First-principles data

- TiCu4 [I4/m]: LDA (VWN) near-Fermi-level density of states (DOS, window half-width ≈ 0.4 eV) 0.564 states/eV per atom